Computed values

At the r2SCAN+rVV10 level, Cu2H in P-3m1 shows a net magnetization of 0.00 μB/atom.
According to r2SCAN+rVV10, Ag2SiS3 in Cmc21 has a net magnetization of 0.00 μB/atom.
According to DFT (PBEsol), Sc3O4 in Cmmm has a net magnetization of 0.00 μB/atom.
At the r2SCAN meta-GGA level, GaGeSbO6 in P42nm shows a net magnetization of 0.00 μB/atom.
At the HSE06 hybrid DFT level, zinc orthosilicate-IV shows a net magnetization of 0.00 μB/atom.
According to r2SCAN+rVV10, In3AuTe5 in R3 has a net magnetization of 0.00 μB/atom.
According to DFT (PBEsol), ThSe (thorium monoselenide) in Fm-3m has a net magnetization of 0.00 μB/atom.
According to r2SCAN+rVV10, La3Sb2S in P-3m1 has a net magnetization of 0.00 μB/atom.
At the r2SCAN meta-GGA level, Bi13O20 in I23 (remark: the magnetic order is undecided) shows a net magnetization of 0.03 μB/atom.
According to r2SCAN+D4, PtBi6Te2 in P-3m1 has a net magnetization of 0.00 μB/atom.
At the r2SCAN+rVV10 level, In2TeSe4 in I4/m shows a net magnetization of 0.00 μB/atom.
According to r2SCAN meta-GGA, LiScIrSb in F-43m has a net magnetization of 0.00 μB/atom.
At the r2SCAN meta-GGA level, AuAgNa2Se2 in C2/m shows a net magnetization of 0.00 μB/atom.
According to r2SCAN meta-GGA, YTaRu4Sn2 in P4/mmm has a net magnetization of 0.00 μB/atom.
At the HSE06 hybrid DFT level, MgO (magnesium monoxide) in F-43m shows a net magnetization of 0.00 μB/atom.
According to r2SCAN+rVV10, OsZrTe in F-43m has a net magnetization of 0.00 μB/atom.
At the r2SCAN+rVV10 level, NO2F (nitryl fluoride) in Cc shows a net magnetization of 0.00 μB/atom.
According to HSE06 hybrid DFT, Sn5AlLuCa2Sr3O18 in P21/m has a net magnetization of 0.00 μB/atom.
According to r2SCAN meta-GGA, BiRhZr in P63mc has a net magnetization of 0.00 μB/atom.
According to rev-vdW-DF2, HfSe5 in Cmcm has a net magnetization of 0.00 μB/atom.
At the r2SCAN meta-GGA level, Nb2TiC3 in C2/m shows a net magnetization of 0.00 μB/atom.
At the HSE06 hybrid DFT level, Sn2MgO5 in C2/c shows a net magnetization of 0.00 μB/atom.
According to r2SCAN meta-GGA, Th2Al2O5S2 in I4/mmm has a net magnetization of 0.00 μB/atom.
At the r2SCAN meta-GGA level, ReTi3O8 in P2/m shows a net magnetization of 0.00 μB/atom.